DFT results

At the r²SCAN level, interstitial H next to interstitial H in α-quartz GeO2 (space group P3121) (charge 0, C2 symmetry, local vibrational mode: the highest of 5, mainly a stretch of H-H) shows a change in harmonic vibrational wavenumber upon substituting deuterium for both hydrogen atoms in the defect of -1298.4 cm^-1 and a H/D wavenumber ratio in the harmonic approximation on deuteration of both of the defect's hydrogen atoms of 1.414.